* Rh3In [Pmmn], (100) facet, 6.8 Å film: DFT-HSE06 work function φ 4.54 eV
* Au3InSb2 [I4/mmm], (110) surface, 5.6 Å film: DFT-PBEsol work function φ 4.55 eV
* Fe2Co3 [R-3m], (10-11) facet, 4.2 Å film: DFT-PBEsol (remark: not the ground state) work function φ 4.60 eV
* Au2Ag [I4/mmm], (001) facet, 18.4 Å film: DFT-r2SCAN work function φ 4.94 eV
* Fe4Co3Pd [I41/amd], (110) facet, 10.2 Å film: DFT-PBEsol work function φ 4.89 eV
* La2Y2Ge2O [I4/mmm], (100) surface, 6.8 Å film: HISS work function φ 3.24 eV
* La4AgZn2Al [R-3m], (10-10) facet, 4.6 Å film: mBEEF work function φ 2.80 eV
* Ti3Co2 [P4/mmm], (110) facet, 4.2 Å film: DFT-PBEsol work function φ 4.05 eV
* Ir2NiGe4, (001) surface slab, about 11 Å thick (on the ordered crystal's own axes), with Pt for the outermost Ir: MS1 work function φ 4.80 eV
* Y4Ag2ZnAl [R-3m], (10-10) facet, 7.3 Å film: DFT-HSE06 work function φ 3.26 eV
* MgCu3Zn2, (10-10) film, about 11 Å thick, with Ag for the outermost Cu: vdW-DF2 work function φ 4.18 eV
* LaNiCuAl2 [P4/nmm], (100) facet, 6.3 Å film: DFT-r2SCAN work function φ 3.58 eV
* HfB12 [Fm-3m], (001) facet, 11.0 Å film: TM work function φ 5.25 eV
* YSc2Hf3N6 [C2/m], (010) facet, 4.8 Å film: r2SCAN+D3(BJ)+SOC work function φ 2.86 eV
* Y2Au2Pb [P42/mnm], (100) facet, 15.9 Å film: DFT-PBEsol work function φ 3.53 eV
* CrPd4 [I4/m], (001) facet, 3.9 Å film: HSEsol (remark: not the ground state) work function φ 4.79 eV
* TiCo [Pnma], (100) facet, 13.0 Å film: HISS work function φ 3.46 eV
* RhPt4Al5 [P4/m], (101) facet, 5.6 Å film: DFT-r2SCAN work function φ 4.51 eV
* PtCu4 [I4/mmm], (110) facet, 7.7 Å film: DFT-r2SCAN work function φ 4.93 eV
* TaPt5 [Cmmm], (010) surface, 11.8 Å film: DFT-PBEsol work function φ 5.03 eV
* CaY2Ag6 [P6/mmm], (10-10) facet, 7.0 Å film: DFT (LDA) work function φ 3.83 eV
* La2IrPd [P4/mmm], (110) facet, 5.0 Å film: BLYP work function φ 1.62 eV
* antifluorite Mg2C, (110) facet, 3.8 Å film: DFT-PBEsol (remark: doubtful) work function φ 3.63 eV
* HfTaSe2Te2 [C2/m], sheet, 2 layers: rVV10 work function φ 4.57 eV